Computed values

Calculations on CsHgScBr6 [P312, #149] with r2SCAN+rVV10 yield an average atomic basin volume of cesium from Bader analysis of 39.7 Å3, an average atomic basin volume of mercury from Bader analysis of 21.0 Å3, an average atomic basin volume of scandium from Bader analysis of 10.4 Å3 and an average atomic basin volume of bromine from Bader analysis of 39.4 Å3.